Calculated properties

HISS gives Ga₂ZnIr₂Co₂Fe (P4mm, No. 99) (remark: doubtful) a volume of 13.2 Å³ per atom.
r2SCAN predicts that Pt₂PdFe₄Mn (Pmmm, No. 47) has a density of states within about 0.2 eV of the Fermi level of 0.457 states/eV per atom, a spin polarisation near the Fermi level of -31.23 % and a largest spin moment on one atom of 3.805 μB.
HSE06 predicts that orthorhombic yttrium monoaluminate has a computed smallest direct gap of 7.481 eV.
MACE-MPA-0 (machine-learned potential) gives LuGeTeO₆ (P312, No. 149) an elastic constant C44 of 76.55 GPa, a Poisson's ratio (Hill average) of 0.292, a longitudinal speed of sound in a polycrystal of 5.706 km/s, a transverse speed of sound in a polycrystal of 3.091 km/s and an elastic Debye temperature of 442.5 K.